At the rev-vdW-DF2//r²SCAN+rVV10 level, the reaction Si-H* + Sn(iPr)(NMe2)3 → Si-Sn(iPr)(NMe2)2* + HNMe2 (ligand exchange on a hydrogen-ended surface) on Si(100)-(2×1) with a monolayer of hydrogen (one H on every dimerized Si) (1.18 nm² cell) (remark: not checked against measurements) shows an adsorption energy E_ads of the reactant (negative = exothermic) of -0.69 eV, a reaction energy from separated reactants to separated products of -0.91 eV, a ΔE_rxn (separated reactants → separated products, best site found) of -1.15 eV and a ΔE_rxn from separated reactants to products still adsorbed on the surface of -0.64 eV.
At the B3LYP-D4/C-PCM with no outer waters level, [FeI(H2O)5]⁺ dissolved in water (octahedral, quintet) shows a maximum harmonic vibrational wavenumber of 3832 cm⁻¹.
According to r²SCAN+rVV10, trigonal zirconium disulfide (P-3m1) (1T polytype, in tension along [0001], other stresses relaxed) has a bond distance r_Zr–S (bond with the largest elongation, ε_tensile = 10%) of 2.568 Å, a bond distance r_Zr–S (bond with the largest elongation, ε_tensile = 12.5%) of 2.568 Å and a bond distance r_Zr–S (bond with the largest elongation, ε_tensile = 15%) of 2.568 Å.
At the ωB97M-V/SMD//B3LYP-D4 level, Sn-O scission by H3PO4(aq) in Sn(CH3)2(OH)-OSn(OH)2CH3 (Sn-oxo resist cluster model) (3 further explicit waters, etchant at 1 mol/L, a path on which the metal first binds the new group) (remark: this method missed its lab check; the change with temperature is unreliable; rough, as its top isn't a saddle; the metal has fewer neighbors than in many solids, so may react far more easily than its film; the metal may hold too few waters; ωB97M-V's barriers on metals are below measured ones; forms with a further bridge, which can be much lower, were left out) shows a Gibbs energy of activation at 80 °C taken as the largest increase from the reactants or any preceding minimum of 32.5 kJ/mol, a log10 of the reaction rate per bond in 1/s from the Eyring equation at 80 °C with 1 M etchant of 8.1, a Gibbs energy of activation at 160 °C taken as the largest increase from the reactants or any preceding minimum of 33.9 kJ/mol and a log10 of the reaction rate per bond in 1/s from the Eyring equation at 160 °C with 1 M etchant of 8.9.